Simulation summary

[r2SCAN+rVV10 shifted to the HSE06 gap] BiCdO2Br in #11: onset of direct absorption at 1 per μm = 3.91 eV, theoretical onset above band gap = 0.25 eV, onset of direct absorption at 10 per μm = 4.41 eV, direct absorption at 589 nm = 0.00 per μm, efficiency of an ideal solar cell 0.5 μm thick by direct absorption = 0.1 %
[r²SCAN] tantalum niobium boride TaNbB in #63: elastic constant (C44) = 143 GPa, elastic constant (C55) = 157 GPa, elastic constant (C66) = 150 GPa
[r²SCAN] Ti2RhAl in F-43m: reflectance (450 nm) = 52 %, reflectance (550 nm) = 60 %, reflectance (633 nm) = 60 %, reflectance (650 nm) = 59 %
[r2SCAN+rVV10] potassium strontium terbium bromide KSrTbBr6 in #163: energy of formation = -2.19 eV per atom
[r²SCAN] Hf2MnIr intermetallic in #123: plasma frequency = 4.45 eV, rms Fermi velocity = 6.73 ×10⁵ m/s, resistivity times mean free path = 17.3 ×10⁻¹⁶ Ω m², lowest plasma frequency = 3.71 eV, highest plasma frequency = 5.64 eV, resistivity times mean free path along best axis = 11.1 ×10⁻¹⁶ Ω m²
[r²SCAN] WNi2Rh6 intermetallic in #12: elastic constant (C11) = 444 GPa, elastic constant (C12) = 213 GPa, elastic constant (C13) = 156 GPa, elastic constant (C22) = 379 GPa, elastic constant (C23) = 208 GPa, elastic constant (C33) = 454 GPa
[r²SCAN] Ba2PtCu intermetallic in #11: colour CIELAB (L*) = 70, colour CIELAB (a*) = 1, colour CIELAB (b*) = 2, colour CIELAB (C*) = 3
[r2SCAN+rVV10 shifted to the HSE06 gap] sodium lithium cadmium bromide NaLiCdBr4 in #74: onset of direct absorption at 1 per μm = 4.31 eV, theoretical onset above band gap = 0.20 eV, onset of direct absorption at 10 per μm = 5.29 eV, direct absorption at 589 nm = 0.00 per μm, efficiency of an ideal solar cell 0.5 μm thick by direct absorption = 0.0 %
[r2SCAN+SOC] KInCl2F2 in #123: valence spin splitting = 0.00 meV, valence spin splitting coefficient α = 0.00 eV Å, conduction spin splitting = 0.00 meV, conduction spin splitting coefficient α = 0.00 eV Å
[r²SCAN] MgAuAl intermetallic in #62: plasma frequency = 5.75 eV, rms Fermi velocity = 8.58 ×10⁵ m/s, resistivity times mean free path = 13.7 ×10⁻¹⁶ Ω m², lowest plasma frequency = 5.34 eV, highest plasma frequency = 6.11 eV, resistivity times mean free path along best axis = 11.8 ×10⁻¹⁶ Ω m²
[r²SCAN] Cu5Zn3 in Cmmm: volume = 12.2 Å³ per atom
[r²SCAN] TiMnCo2Ir2Ga2 in #115: mean interband ε2 from 800 to 2500 nm = 18
[r2SCAN+rVV10] rubidium lithium neptunium selenide Rb2Li2NpSe4 in #12: distance to the next valence band of its spin = 0.05 eV
[r²SCAN] MnPt2Cu intermetallic in #123: shear modulus = 81.0 GPa, Young's modulus = 214 GPa, Poisson ratio = 0.32, density = 15 g/cm³, hydrostatic bulk modulus = 195 GPa, universal anisotropy index = 0.65
[r2SCAN+U shifted to the HSE06 gap] MnPtSbO6 in #15: theoretical onset above band gap = 0.13 eV, onset of direct absorption at 10 per μm = 1.91 eV, direct absorption at 589 nm = 13 per μm, efficiency of an ideal solar cell 0.5 μm thick by direct absorption = 27.2 %
[r²SCAN] ordered Mg0.4Zn0.6 in #43: states at the Fermi level = 0.32 per eV per atom